DFT results

Task: estimate the DFT-LDA result for layered hexagonal (held flat) Al0.75Sc0.25N with Y on 4.17% of the cation sites (stress-free, one quasi-random Al34Sc12Y2N48 cell) (remark: not checked against measurements).
Answer: a-axis lattice constant 3.401 Å and unit-cell dimension along the c axis 4.256 Å

Task: estimate the harmonic transition-state theory on r2SCAN+rVV10//rev-vdW-DF2 result for the reaction Al(CH3CH(CH2)CH3)I* → AlI* + CH3CH(CH2)CH3* on Al-terminated θ-CuAl2(001) (remark: the same calculation in rev-vdW-DF2 missed its lab check on barriers).
Answer: log10 k$_{f}$(200 °C) in s⁻¹ 5.4, log10 k$_{f}$(300 °C) in s⁻¹ 6.7, log10 k$_{f}$(400 °C) in s⁻¹ 7.5 and log10 k$_{b}$ (s⁻¹ per site, unit coverages) at 300 °C 9.3

Q: What does r2SCAN+rVV10 give for one Sc atom on free-standing monolayer 1H-MoSe2 with one Se vacancy in the upper face (where it lands from above)?
A: The net Bader charge of Sc is 1.41 e, the Sc magnetic moment (Hirshfeld) is 0.25 μB, the net spin magnetization is 1 μB, the d$_{min}$(Sc–Mo) is 2.72 Å and the d$_{min}$(Sc–Se) is 2.89 Å.

Q: What does harmonic transition-state theory on RPBE//rev-vdW-DF2 give for CH(ads) → C(ads) + H(ads) on Al$_{3}$Sc(111) with Al/Sc termination?
A: The log10 k$_{f}$(200 °C) in s⁻¹ is -1.9, the log10 k$_{f}$(300 °C) in s⁻¹ is 0.7 and the log10 k$_{f}$(400 °C) in s⁻¹ is 2.6.

Task: estimate the DFT (PBEsol) result for pyrite-type gold diantimonide (r2SCAN structure).
Answer: ρ₀λ figure of merit in the constant-mean-free-path approximation 16.4 ×10⁻¹⁶ Ω m²

Q: What does harmonic transition-state theory on r2SCAN+rVV10//rev-vdW-DF2 give for NH* → H* + N* on Si/Ti-terminated Ti$_{5}$Si$_{3}$(0001) (remark: the same calculation in rev-vdW-DF2 missed its lab check on barriers; run without spin, with rev-vdW-DF2's change with spin added; the program warned about an electronic state)?
A: The log10 k$_{f}$(200 °C) in s⁻¹ is 3.3, the log10 k$_{f}$(300 °C) in s⁻¹ is 5.0, the log10 k$_{f}$(400 °C) in s⁻¹ is 6.2 and the log10 k$_{b}$ (s⁻¹ per site, unit coverages) at 300 °C is -6.7.

Q: What does HSE06 hybrid DFT give for a trivalent silicon center bonded to one Si and two O atoms near the interface in SiO$_{2}$-covered Si$_{0.75}$Ge$_{0.25}$(110) strained to match Si (1.4 Å into the amorphous SiO2 from interface 1, total charge 0, reaction: Si-H → bare Si + H in a nearby bond) (remark: one path at one site in one model; the bonds that change differ from those named; a lower spin state wasn't relaxed; this method missed its lab check)?
A: The forward energy barrier is 3.13 eV and the E$_{TS}$ − E$_{FS}$ is 0.69 eV.

Q: What does B2GP-PLYP-D3(BJ)//ωB97X-D3(BJ) give for gaseous Ge(NMe2) (name: (dimethylamido)germanium) (remark: not checked against measurements; a ground state's spin is unsure)?
A: The adiabatic electron affinity (AEA) is 0.25 eV and the anion VDE is 0.53 eV.

Q: What does r2SCAN on HSE06 geometries give for a V$_{Si}$ center in beta-silicon nitride (charge 0, spin 1, about Cs symmetry, nucleus: Si with 4 N at 1.70 to 1.74 Å, 1.7 Å from the atom with the most spin, mean of 2 alike)?
A: The N↑ − N↓ in the atom's Voronoi cell is 0.002 electrons.

Q: What does r2SCAN+rVV10 give for AlCl3/α-Al2O3(1-102) (clean surface) (molecular adsorption, coverage 0.82 nm⁻²) (remark: not checked against measurements)?
A: The adsorption energy with respect to 1/2 Al$_{2}$Cl$_{6}$(g) is -2.93 eV.

Q: What does rev-vdW-DF2 give for a 3-layer stack of MoSi2N4 in AbBcBbA BcCaCcB CbBaBbC stacking (sites lettered from the bottom, anions in capitals) (remark: not checked against measurements)?
A: The a (fixed at the monolayer value) is 2.903 Å, the areal binding energy per interlayer interface is 24.17 meV/Å^2, the electrostatic potential step Δφ across the slab (vacuum above minus below) is 136.3 mV and the 2D polarization P$_{z}$ (+z upward, normal to the layers) is 1.207 pC/m.

Task: estimate the RPBE//rev-vdW-DF2 result for SiH$_{3}$F(ads) → SiH$_{2}$F(ads) + H(ads) on hexagonal MoSi$_{2}$(10$\bar{1}$1) (Si termination) (remark: not checked against measurements; the surface itself rearranges; a pose with a barely broken bond is lower).
Answer: energy of reaction with all species adsorbed separately -0.50 eV

Task: estimate the r2SCAN ΔSCF on r2SCAN+rVV10 geometries result for a surface O atom (bonded to 2 Hf, and to Hf of the adsorbate; 0.9 Å below the adsorbate-free surface's top heavy atom) beside reacted HfCp(NMe2)3 (split into C9H17HfN2 (on O) and C2H7N (with H from the slab, with no bond to the surface)) on a-HfO$_{2}$ functionalized with OH at 6.7 groups/nm² (coverage 0.84 per nm²) (remark: its lab check passed, but had no case like this; one small patch, and a learned potential made the glass; other products may be lower).
Answer: O 1s BE (vs. E$_{vac}$ of the adsorbate-free surface, one-point calibration to experiment) 534.28 eV, O 1s core-level shift with respect to the substrate line -0.07 eV, O 1s initial-state shift vs. the substrate line -0.09 eV and final-state (screening) contribution to the O 1s binding energy shift from the substrate line 0.02 eV

Task: estimate the DD-PBE0 on HSE06 geometries result for interstitial Sc in diamond cubic Si [Fd-3m] (charge +2, spin 1/2, about C3v symmetry, nucleus: Si with 4 Si at 2.35 to 2.47 Å and 1 Sc at 2.77 Å, 2.77 Å from the atom with the most spin, mean of 3 alike) (remark: the isotropic part lacks core polarization).
Answer: A$_{iso}$(²⁹Si) 5.50 MHz and axial component b of the ²⁹Si hyperfine tensor (A∥ = a + 2b) -1.08 MHz

Task: estimate the LAK on r2SCAN geometries result for a Ga atom (bonded to 4 O; 3.42 Å from the defect) at an O vacancy (charge +2; the missing O was bonded to 1 In and 3 Zn; nearest metals Zn at 2.0 Å, Zn at 2.1 Å, In at 2.3 Å, Zn at 2.6 Å and In at 3.2 Å) in InGaZnO$_{4}$ in the amorphous state (remark: such values missed their lab check; a learned potential made the glass).
Answer: C_Q(⁷¹Ga) -18.9 MHz

Q: What does optB88-vdW//rev-vdW-DF2 give for SiN(CH$_{3}$)$_{2}$ adsorbed on Si-terminated IrSi(011) (axes b < a < c) (remark: the same calculation in rev-vdW-DF2 missed its lab check)?
A: The formation energy referenced to gas-phase CH$_{4}$, NH$_{3}$, SiH$_{4}$ and H$_{2}$ is -0.04 eV.